Calculated properties

Ba2PtGe3 (P6/mmm, #191), (30-31) surface plane; r²SCAN; work function Φ: 2.94 eV
BiCuTe2 (P3m1, #156), (0001) surface plane; r2SCAN+rVV10; E_surf: 0.26 J m-2